Simulation summary

With rVV10, we obtain for TaNbPt2S6Se2 (space group No. 8) a d_min(Nb–first shell) of 2.379 Å and a maximum first-shell bond length around niobium of 3.049 Å.